{"formula": "amorphous InGaZnO4 (cooled at 3 K/ps)", "case": "O atom (bonded to 1 In, 1 Ga and 1 Zn; to 1 In, 1 Ga and 2 Zn without the defect; 2.36 Å from the defect) at an O vacancy holding two H (charge 0; as two H on metals; the missing O was bonded to 1 In, 1 Ga and 2 Zn; nearest metals Ga at 1.9 Å, Zn at 2.2 Å, In at 2.4 Å, Zn at 2.5 Å and Ga at 3.5 Å)", "xc": "HSE06 on r²SCAN geometries", "remark": "such values missed their lab check; a learned potential made the glass", "oxygen-17 quadrupolar coupling C_Q [MHz]": -2.72}